First-principles data

Within r2SCAN+rVV10 shifted to the HSE06 gap, NpInRbCl6 (space group P42nm) is found to have a calculated absorption onset energy minus bandgap of 0.00 eV, a direct absorption onset at α = 10 μm⁻¹ of 2.51 eV, a 589 nm absorption coefficient due to k-conserving transitions of 0.00 per μm and a theoretical maximum power conversion efficiency of a 0.5 μm thick solar cell from direct absorption of 12.5 %.
Within r2SCAN+rVV10 shifted to the HSE06 gap, In4BaTe7 (space group Pmn21) is found to have a calculated absorption onset energy minus bandgap of 0.19 eV, a direct absorption onset at α = 10 μm⁻¹ of 2.37 eV, a 589 nm absorption coefficient due to k-conserving transitions of 6.2 per μm and a theoretical maximum power conversion efficiency of a 0.5 μm thick solar cell from direct absorption of 24.1 %.
Within r2SCAN shifted to the HSE06 gap, CdPbTeO6 (space group P-31c) is found to have a calculated absorption onset energy minus bandgap of 0.40 eV, a direct absorption onset at α = 10 μm⁻¹ of 3.96 eV, a 589 nm absorption coefficient due to k-conserving transitions of 0.00 per μm and a theoretical maximum power conversion efficiency of a 0.5 μm thick solar cell from direct absorption of 9.1 %.
Within r2SCAN+rVV10 shifted to the HSE06 gap, BiAgKCl6 (space group C2) is found to have a calculated absorption onset energy minus bandgap of 0.04 eV, a direct absorption onset at α = 10 μm⁻¹ of 2.78 eV, a 589 nm absorption coefficient due to k-conserving transitions of 0.23 per μm and a theoretical maximum power conversion efficiency of a 0.5 μm thick solar cell from direct absorption of 22.0 %.